Calculated properties

Task: estimate the B2GP-PLYP-D3(BJ)//ωB97X-D3(BJ) result for the gas-phase ion-pair formation e⁻ + MnCp(NH2) → Mn(NH2)⁺ + Cp⁻ + e⁻ (remark: not checked against measurements).
Answer: reaction threshold energy from thermochemistry at 0 K 8.64 eV